formula  symmetry  system  method  remark  result
Mn3Co4Ge(12-38) slab  R-3m, rhombohedral  -  r²SCAN  -  work function 4.22 eV
Co9Ge4H2  Fmm2, orthorhombic  -  r²SCAN  -  density 8.46 g/cm³; energy above competing phases 192 meV/atom; cohesive energy 4.05 eV/atom; states at Fermi level 0.46 per eV per atom
Mn3Zn11  Cmmm, orthorhombic  -  r²SCAN  -  density 7.55 g/cm³; energy above competing phases 2 meV/atom; cohesive energy 1.92 eV/atom; states at Fermi level 0.34 per eV per atom
Ti4GaAlN2  P-6m2  temperature: 300, mass of: Ga, mass: 27.0  Boltzmann equation in r2SCAN, with Ga's mass set to 27  without scattering by electrons; metallic, and in good metals electrons carry most of the heat; the lattice part leaves out scattering by electrons, so may be too high  lattice thermal conductivity along b at 300 K by the Boltzmann equation in r2SCAN, with one element's mass changed 32.55 W/(m K); lattice thermal conductivity along c at 300 K by the Boltzmann equation in r2SCAN, with one element's mass changed 18.92 W/(m K)